Within PBEsol ΔSCF on r²SCAN geometries, the (O_{i} + La_{Al}) complex in α-aluminum(III) oxide (space group No. 167) (charge 0, atom: O with 1 O at 1.44 Å, 1 Al at 1.73 Å and 1 La at 2.37 Å, part of the defect) (remark: such values missed their lab check) is found to have a core-level O 1s binding-energy shift (relative to the perfect crystal) of 0.78 eV.

An O atom (bonded to 3 Al at 1.79 to 2.19 Å and 1 Hf at 2.34 Å; 2.4 Å from the defect's centre; 1.5 Å into the amorphous Al2O3 from the interface) at an O vacancy (charge +2; 0.3 Å into the amorphous Al2O3 from the interface) in a stack of HfO2 on Al2O3 (both amorphous) was studied in PBEsol ΔSCF on HSE06 geometries (remark: atoms' shifts narrowly missed their lab check; one small model of the interface; includes a wider rearrangement of the stack; atoms move off their sites; the defect has rebonded away from its first site), where its core-level O 1s binding-energy shift (relative to the mean line inside the amorphous Al2O3 without the defect) equals 0.72 eV, its initial-state part of the O 1s shift (relative to the mean line inside the amorphous Al2O3 without the defect) equals 0.96 eV and its final-state (screening) part of the O 1s shift (relative to the mean line inside the amorphous Al2O3 without the defect) equals -0.24 eV.

Within HSE06 ΔSCF on r²SCAN geometries, an O atom (neighbours Ga at 1.86 Å (which has 4 O), Ga at 1.86 Å (4 O), Ga at 1.93 Å (4 O)) in amorphous Ga2O3 (defect-free, quenched sample 6) (remark: not checked against measurements; a learned potential made the glass) is found to have a core-level O 1s binding-energy shift (relative to its element's mean in the defect-free film) of 0.65 eV.

An O atom (bonded to H and C; donating an H bond to O) of intact adsorbed acetic acid on bare anatase TiO2(101) (coverage 0.86 per nm²) was studied in PBEsol ΔSCF on r²SCAN+rVV10 geometries (remark: not checked against measurements), where its core-level O 1s binding-energy shift (relative to O bonded to H and C in gaseous AcOH) equals -1.21 eV.

An O atom (neighbours Ga at 1.85 Å (which has 5 O), Ga at 1.97 Å (5 O), Zn at 2.00 Å (5 O)) in gallium zinc oxide (amorphous, 1 Ga per 1 Zn) (quenched, defect-free, sample ID 5) was studied in r²SCAN ΔSCF (remark: not checked against measurements; a learned potential made the glass), where its core-level O 1s binding-energy shift (relative to its element's mean in the defect-free film) equals -0.76 eV.

An O atom (bonded to 1 Ga at 1.84 Å, 2 Zn at 1.95 to 2.05 Å and 1 In at 2.21 Å; 3.0 Å from the defect's centre; 4.1 Å into the amorphous InGaZn4O7 from the interface) at C on O's site with added H (charge 0; spin moment 1 μB; 1.4 Å into the amorphous InGaZn4O7 from the interface) in a stack of amorphous Al2O3 on amorphous InGaZn4O7 was studied in PBEsol ΔSCF on HSE06 geometries (remark: atoms' shifts narrowly missed their lab check; one small model of the interface; the mean of any spin-split line; includes a wider rearrangement of the stack; atoms move off their sites), where its core-level O 1s binding-energy shift (relative to the same atom without the defect) equals 0.63 eV.

An O atom (bonded to 2 Si at 1.61 to 1.67 Å with an angle of 168°; 4.8 Å from the defect's centre; 0.5 Å into the amorphous Si4O5N2 from the interface) at an O vacancy with added H (charge -1; 2.1 Å into the amorphous Si4O5N2 from the interface) in a stack of Si4O5N2/Si(001) interface was studied in HSE06 ΔSCF (remark: atoms' shifts narrowly missed their lab check; one small model of the interface), where its core-level O 1s binding-energy shift (relative to the mean line inside the amorphous Si4O5N2 without the defect) equals -1.26 eV.

The (Ge_{Zr} + Ga_{Zr}) complex in monoclinic zirconium(IV) oxide (space group No. 14) (charge -1, atom: O with 1 Ge at 1.88 Å and 2 Zr at 2.20 to 2.22 Å, 1.9 Å from the defect) was studied in PBEsol ΔSCF on r²SCAN geometries (remark: such values missed their lab check), where its core-level O 1s binding-energy shift (relative to the same site in the perfect crystal) equals -0.27 eV and its core-level O 1s binding-energy shift (relative to the mean over O's sites in the perfect crystal) equals -0.05 eV.

Within PBEsol ΔSCF on HSE06 geometries, an O atom (bonded to 3 Al at 1.74 to 1.90 Å; 2.6 Å from the defect's centre; 4.7 Å into the amorphous Al2O3 from the other interface) at an O vacancy (charge +2; 5.4 Å into the amorphous Al2O3 from the interface) in a stack of amorphous Al2O3 on β-Ga2O3(-201) (remark: atoms' shifts narrowly missed their lab check; one small model of the interface; the glass has partly ordered; includes a wider rearrangement of the stack; atoms move off their sites) is found to have a core-level O 1s binding-energy shift (relative to the same atom without the defect) of 0.63 eV, an initial-state part of the O 1s shift (relative to the same atom without the defect) of 0.27 eV and a final-state (screening) part of the O 1s shift (relative to the same atom without the defect) of 0.36 eV.

Within r²SCAN ΔSCF on r²SCAN+rVV10 geometries, an O atom (in C4H10AlO; bonded to C and Al) of the adsorbed product of the step O-H* + AlMe2(OiPr) → O-AlMe(OiPr)* + CH4 on dimerized Ge(100) (2×1) fully covered by OH/H pairs, one per dimer, with the OH groups in line along one side of the row (θ = 0.78 nm⁻²) (remark: not checked against measurements; the product may have lower forms) is found to have a core-level O 1s binding-energy shift (relative to O bonded to C and Al in gaseous AlMe2(OiPr)) of -1.73 eV, an initial-state part of the O 1s shift (relative to O bonded to C and Al in gaseous AlMe2(OiPr)) of -0.27 eV and a final-state (screening) part of the O 1s shift (relative to O bonded to C and Al in gaseous AlMe2(OiPr)) of -1.46 eV.

Within r²SCAN ΔSCF on r²SCAN+rVV10 geometries, an O atom (in ClMoO2; bonded to Mo, and to 2 Cu of the surface) of the adsorbed product of the step MoO2Cl2 → MoO2Cl* + Cl* on pristine copper (110) substrate (θ = 0.93 nm⁻²) (remark: not checked against measurements; not fully relaxed in its magnetic state; the product may have lower forms) is found to have a core-level O 1s binding-energy shift (relative to O bonded to Mo in gaseous MoO2Cl2, after adding the adsorbate-free surface's work function) of -3.65 eV, an initial-state part of the O 1s shift (relative to O bonded to Mo in gaseous MoO2Cl2, after adding the adsorbate-free surface's work function) of -0.68 eV and a final-state (screening) part of the O 1s shift (relative to O bonded to Mo in gaseous MoO2Cl2, after adding the adsorbate-free surface's work function) of -2.97 eV.

Within HSE06 ΔSCF, an O atom (bonded to 2 Si at 1.59 to 1.63 Å with an angle of 143°; 3.9 Å from the defect's centre; 0.2 Å into the Si from the interface) at C on Si's site with added H (charge -1; 3.8 Å into the Si from the interface) in a stack of SiO2/Si(001) interface (remark: atoms' shifts narrowly missed their lab check; one small model of the interface; includes this model's interface dipole) is found to have a core-level O 1s binding-energy shift (relative to the mean line inside the amorphous SiO2 without the defect) of -1.65 eV.

Within r²SCAN ΔSCF, an O atom (bonded to 1 Si at 1.64 Å and 1 Ta at 1.91 Å with an angle of 134°; 2.5 Å from the defect's centre; 2.0 Å into the amorphous SiO2 from the electrode's outer plane) at an O vacancy (3.9 Å into the amorphous SiO2 from the electrode's outer plane) in a stack of TaN(001)/a-SiO2/TaN(001) (+4.0 O/nm²) (remark: atoms' shifts narrowly missed their lab check; one small model of the interface; the shift's zero is unsure by a few tenths of an eV) is found to have a core-level O 1s binding-energy shift (relative to the mean line 3 to 5.5 Å from the metal in the amorphous SiO2 without the defect) of -1.38 eV.

Within r²SCAN ΔSCF, an O atom (neighbours Ga at 1.79 Å (which has 4 O), Zn at 1.99 Å (5 O), In at 2.17 Å (6 O); 3.92 Å from the defect) at an O vacancy (charge 0; the missing O was bonded to 2 In, 1 Ga and 1 Zn; nearest metals In at 1.7 Å, Ga at 1.8 Å, Zn at 2.2 Å, In at 2.4 Å and In at 3.4 Å) in amorphous oxide with a metal composition of In:Ga:Zn = 3:2:1 (remark: not checked against measurements; a learned potential made the glass) is found to have a core-level O 1s binding-energy shift (relative to its element's mean in the defect-free film) of -0.34 eV.

An O atom (neighbours Ga at 1.84 Å (which has 4 O), In at 2.14 Å (5 O), In at 2.15 Å (6 O)) in amorphous In-Ga oxide (In:Ga = 2:1) (defect-free, quenched sample 6) was studied in HSE06 ΔSCF on r²SCAN geometries (remark: not checked against measurements; a learned potential made the glass), where its core-level O 1s binding-energy shift (relative to its element's mean in the defect-free film) equals -0.06 eV.

An O atom (bonded to 1 Al at 1.96 Å and 2 Zr at 1.99 to 2.13 Å; 2.3 Å from the defect's centre; 0.9 Å into the amorphous ZrO2 from the interface) at an O vacancy (charge 0; 1.1 Å into the amorphous Al2O3 from the interface) in a stack of ZrO2 on Al2O3 (both amorphous) was studied in HSE06 ΔSCF (remark: atoms' shifts narrowly missed their lab check; one small model of the interface), where its core-level O 1s binding-energy shift (relative to the mean line inside the amorphous ZrO2 without the defect) equals -0.22 eV.

Within HSE06 ΔSCF on r²SCAN geometries, an O atom (of a hydroxyl; neighbours In at 2.16 Å (which has 6 O), In at 2.23 Å (5 O), In at 2.51 Å (6 O); H at 0.988 Å; 0.99 Å from the defect) at interstitial H (charge +1; as a hydroxyl; nearest metals Ga at 2.6 Å, In at 2.6 Å, In at 2.8 Å, In at 3.0 Å and In at 3.3 Å) in amorphous oxide with a metal composition of In:Ga:Zn = 4:1:1 (remark: a learned potential made the glass; the structure isn't a minimum in HSE06; includes a lasting rearrangement of the glass; without the cell's charged background, about 0.2 eV higher per unit of positive charge) is found to have a core-level O 1s binding-energy shift (relative to its element's mean in the defect-free film) of 1.32 eV.

Within PBEsol ΔSCF on r²SCAN+rVV10 geometries, an O atom (bonded to H and C, and to Si of the surface) of intact adsorbed EtOH on pristine (10-10) facet of β-phase Si3N4 (θ = 0.76 nm⁻²) (remark: not checked against measurements; a bond of the surface opens) is found to have a core-level O 1s binding-energy shift (relative to O bonded to H and C in gaseous EtOH) of 2.87 eV.

An O atom (bonded to 1 Mg at 2.09 Å, 2 Zr at 2.12 to 2.22 Å and 1 Hf at 2.12 Å; bonded to the added Mg; 3.8 Å into the orthorhombic Hf0.5Zr0.5O2 from the electrode's outer plane that the polarization points towards) at Mg on Hf's site (3.0 Å into the orthorhombic Hf0.5Zr0.5O2 from the electrode's outer plane that the polarization points towards) in a stack of orthorhombic Hf0.5Zr0.5O2 sandwiched between two TiN(111) electrodes with 5.6 extra O/nm² was studied in r²SCAN ΔSCF (remark: atoms' shifts narrowly missed their lab check; one small model of the interface; the oxide has a head-to-head domain wall; the shift's zero is unsure by a few tenths of an eV), where its core-level O 1s binding-energy shift (relative to the mean line 3 to 5.5 Å from the metal in the orthorhombic Hf0.5Zr0.5O2 without the defect) equals -0.08 eV.

An O atom (bonded to 1 Ta at 1.86 Å and 1 Al at 1.91 Å with an angle of 109°; bonded to the added Ta; 4.1 Å into the amorphous Al2O3 from the electrode's outer plane) at Ta on Al's site (2.4 Å into the amorphous Al2O3 from the electrode's outer plane) in a stack of amorphous Al2O3 between TaN(001) electrodes with 4.8 more O per nm² was studied in r²SCAN ΔSCF (remark: atoms' shifts narrowly missed their lab check; one small model of the interface; the stack has a lower, rebuilt form), where its core-level O 1s binding-energy shift (relative to the same atom without the defect) equals -0.21 eV.

Within PBEsol ΔSCF on r²SCAN geometries, the (v_{O} + Sr_{La}) complex in hexagonal lanthanum sesquioxide (space group No. 164) (charge +1, on the O site with 4 La at 2.37 to 2.45 Å, atom: O with 5 La at 2.63 to 2.78 Å and 1 Sr at 2.68 Å, 2.7 Å from the defect) (remark: such values missed their lab check) is found to have a core-level O 1s binding-energy shift (relative to the same site in the perfect crystal) of -0.01 eV and a core-level O 1s binding-energy shift (relative to the mean over O's sites in the perfect crystal) of -0.26 eV.

An O atom (in OH; bonded to H, and to Si of the surface; donating an H bond to O; one of 2 alike) of reacted H2O2 (split into 2 × OH (on Si)) on Si(110), with one H on each top Si atom (coverage 0.80 per nm²) was studied in PBEsol ΔSCF on r²SCAN+rVV10 geometries (remark: not checked against measurements; other products may be lower), where its core-level O 1s binding-energy shift (relative to O bonded to H and O in gaseous H2O2) equals -4.59 eV.

An O atom (neighbours Ga at 1.86 Å (which has 4 O), In at 2.23 Å (5 O), In at 2.26 Å (6 O), In at 2.59 Å (6 O); 2.4 Å from the defect) at an O vacancy (charge +2; the missing O was bonded to 3 In and 1 Ga; nearest metals In at 1.9 Å, In at 2.2 Å, Ga at 2.4 Å, In at 2.6 Å and In at 3.3 Å) in indium gallium oxide (amorphous, 3 In per 1 Ga) was studied in LAK ΔSCF on r²SCAN geometries (remark: not checked against measurements; a learned potential made the glass; without the cell's charged background, about 0.2 eV higher per unit of positive charge), where its core-level O 1s binding-energy shift (relative to its element's mean in the defect-free film) equals 0.81 eV.

An O atom (bonded to 1 H at 1.03 Å and 3 In at 2.15 to 2.22 Å; bonded to the added H; 5.0 Å into the amorphous In2O3 from the interface) at N on O's site with added H (charge +6; 4.6 Å into the amorphous In2O3 from the interface) in a stack of HfO2 on In2O3 (both amorphous) was studied in r²SCAN ΔSCF on HSE06 geometries (remark: atoms' shifts narrowly missed their lab check; one small model of the interface; includes a wider rearrangement of the stack; an unsure alignment; atoms move off their sites), where its core-level O 1s binding-energy shift (relative to the same atom without the defect) equals 1.63 eV.